- MgTiN₂ in No. 141: r2SCAN E_form -1.58 eV atom⁻¹
- KYHfTiO6 in F-43m: PBE0 calculated direct band gap 4.519 eV
- Ge6SnS3Se4 in Cm: PBEsol mean atomic volume 21.6 Å3/atom
- Ba₃Ti₂O₇ in No. 44, -1% (010) biaxial strain: PBEsol strain energy per atom 2.211 meV atom⁻¹, average in-plane normal stress (+ tensile, − compressive) -2.397 GPa
- Ti₂TaFe in No. 139: PBEsol mean atomic volume 14.8 Å3/atom
- K₂MnFeC₆N₆ in No. 225: r2SCAN theoretical density 2.010 g/cm3, mean nearest-neighbour (NN) spacing 1.595 Å, lattice parameter along the a axis 10.45 Å, average distance from the K site to its 24 nearest neighbors 3.743 Å
- Mg₄HfZrFe₂Rh₈ in No. 139: r2SCAN net magnetization 0.54 μB/atom
- C₁₀H₈Cl₂CuI₂N₂ in No. 2, +1.5% strain along the [100] axis, no transverse cell relaxation: r²SCAN+D3(BJ) mean nearest-neighbour (NN) spacing 1.341 Å, shortest C–X distance (X in the first shell) 1.081 Å, longest C bond length in the first coordination shell 1.388 Å
- LaAu4Ge3 in P4/mmm: HSE06 mean density of states in a window of roughly ±0.2 eV centred on EF 0.281 states/eV per atom
- ZrAs₂O₆F₂ in No. 164, ε_[0001] = +1.2%, uniaxial: HSE06+D3 calculated direct band gap 5.888 eV, strain energy per atom -0.151 meV atom⁻¹, axial stress under uniaxial loading (tensile positive) 0.171 GPa
- WCu4 in I4/m: r2SCAN mean atomic volume 12.4 Å3/atom
- CoNi₃Se₂S₂ in No. 35: SevenNet-l3i5 (machine-learned potential) E_form -0.37 eV atom⁻¹
- MoS2 in P-6m2: GW (G0W0@r²SCAN) photon energy at which the absorption coefficient reaches 10 μm⁻¹ 2.303 eV, 589 nm reflectivity 37.48 %, real part of the complex refractive index at 589 nm 4.155, real part of the complex refractive index at 193 nm 2.304, extinction coefficient k at 193 nm 2.724; vs measured: MoS2 (hexagonal, P63/mmc): refractive index 4.7 (at 589 nm, single value for anisotropic crystal)
- PdFe₄ in No. 12, in the unit cell of PdNi₄: r2SCAN net magnetization 2.30 μB/atom
- Sc5In3 in C2/m: MACE-MPA-0 (machine-learned potential) (remark: doubtful) arithmetic mean of the Voigt and Reuss shear moduli 34.22 GPa, Hill Young's modulus EH 86.96 GPa, energy difference ΔE with respect to the P4/mmm phase -13.81 meV atom⁻¹, Poisson's ratio (Voigt–Reuss–Hill average) 0.271, aggregate compressional wave velocity VP 4.697 km/s, isotropic aggregate VS 2.634 km/s
- NpSe₂ in No. 129: mBEEF net magnetization 1.29 μB/atom
- In₄PbGe₃Te₄ in No. 6: r2SCAN (remark: doubtful: it includes the strain energy of another functional's geometry) E_form -0.26 eV atom⁻¹
- AcCd₂BiO₆ in No. 146, R3-type order, 71% pairs of dissimilar atoms: B1WC calculated band gap Eg 2.14 eV
- Y₃NbO₇ in No. 62: LDA (remark: doubtful) electron effective mass 2.22 m0
- TlOI in No. 59: r²SCAN+D3(BJ) bulk modulus 31 GPa
- FeNiSn in No. 216: PET-OMat-S (machine-learned potential) lowest zone-centre optic mode frequency (negative when imaginary) 168.2 cm-1
- MnIr₂Al₃ in No. 123: PBEsol mean density of states in a window of roughly ±0.2 eV centred on EF 0.450 states/eV per atom, degree of spin polarisation around EF -72.30 %, largest single-site spin moment (m_max) 1.590 μB
- Ag₂SiSeTe₂ in No. 36, +1.6% (100) biaxial strain: TPSS (remark: doubtful: the gap is so narrow that the bands may be inverted) electron effective mass 0.10 m0
- Sr₂CoPt₃Si₄ in No. 115: AM05 mean atomic volume 17.4 Å3/atom